* ScIr2Zn (space group P4/mmm): r²SCAN plasma frequency 5.20 eV, rms Fermi velocity 5.31 ×10⁵ m/s, resistivity times mean free path 10.1 ×10⁻¹⁶ Ω m², lowest plasma frequency 4.31 eV, highest plasma frequency 5.59 eV, resistivity times mean free path along best axis 8.96 ×10⁻¹⁶ Ω m²
* CaPd4P2 (space group P42/mnm): r²SCAN plasma frequency 3.77 eV, rms Fermi velocity 4.09 ×10⁵ m/s, resistivity times mean free path 15.7 ×10⁻¹⁶ Ω m², lowest plasma frequency 3.52 eV, highest plasma frequency 4.23 eV, resistivity times mean free path along best axis 13.1 ×10⁻¹⁶ Ω m²
* La6Pt2Sn (space group Immm): r²SCAN plasma frequency 1.97 eV, rms Fermi velocity 2.27 ×10⁵ m/s, resistivity times mean free path 31.3 ×10⁻¹⁶ Ω m², lowest plasma frequency 1.79 eV, highest plasma frequency 2.27 eV, resistivity times mean free path along best axis 25.2 ×10⁻¹⁶ Ω m²
* tetragonal Sr2Cu4AgSb3 (space group P-4m2, tetragonal): r²SCAN plasma frequency 3.52 eV, rms Fermi velocity 6.43 ×10⁵ m/s, resistivity times mean free path 27.6 ×10⁻¹⁶ Ω m², lowest plasma frequency 2.28 eV, highest plasma frequency 3.99 eV, resistivity times mean free path along best axis 22.3 ×10⁻¹⁶ Ω m²